Simulation summary

- rhombohedral Pb7S3SeTe3 [R3m], -4.5% biaxial strain parallel to (10-10): SevenNet-0 (machine-learned potential) strain energy E_s 23.34 meV per atom, mean biaxial stress (tension positive) -2.750 GPa
- tetragonal CrHfPt6 [P4/mmm]: WC net magnetic moment μ 0.4 μB/atom
- monoclinic CuF3 [C2/m]: rev-vdW-DF2 max. atomic spin moment m_s 1.029 Bohr magnetons, 50th-percentile optical transition energy 2.712 eV
- cubic Fe5Al3 [Im-3m], -1% biaxial strain parallel to (001): GGA-PBEsol net magnetic moment μ 0.5 μB/atom
- cubic CeSn [Pm-3m]: MACE-MPA-0 (machine-learned potential) relative energy vs. the I41/amd polymorph 55.49 meV per atom
- orthorhombic SiH3BrClF [Pnma]: HISS theoretical band gap 4.5 eV
- rhombohedral MgIn2HfO6 [R-3], -1.5% uniaxial strain parallel to [1-100]: HSE theoretical direct band gap 4.328 eV, directionally averaged hole effective mass (harmonic mean) 1.573 m₀, strain energy E_s 2.023 meV per atom, uniaxial stress (tension positive) -3.301 GPa
- rhombohedral CsBiSe2 [R3m]: HSE K_0 33 GPa
- tetragonal V5RhIn2 [P-4m2], [100]–[001] shear strain: +1.5%: PET-OMat-S (machine-learned potential) strain energy E_s 0.330 meV per atom, τ 0.466 GPa
- hexagonal Ga4SiC4 [P6_3mc], +1.5% biaxial strain parallel to (0001): GLLB-SC directionally averaged hole effective mass (harmonic mean) 0.465 m₀
- trigonal Ga2B4N5P [P3m1], at the lattice parameters of Al2B4N5P: rev-vdW-DF2 average nearest-neighbor distance 1.752 Å, average first-shell bond length around the Ga site 2.470 Å
- rhombohedral As2S2Se [R3m], +0.5% biaxial strain parallel to (0001): rev-vdW-DF2 theoretical direct band gap 0.557 eV
- rhombohedral Sb2Ga2Se3Te3 [R3m]: r²SCAN+D3(BJ) formation energy per atom -0.3 eV/atom
- trigonal Ni7PtSn8 [P-3m1], -2.25% uniaxial strain parallel to [1-100]: r²SCAN strain averaged over the two transverse directions 0.772 %
- Pb3SnSe4 [C2/m], at 3 GPa: HSE longest Pb bond length in the first coordination shell 3.040 Å, volumetric strain -5.107 %
- cubic Ni2VAl [Fm-3m]: MVS theoretical band gap 0.0 eV [expt.: band gap = 0 eV (Heusler, a metal, no gap)]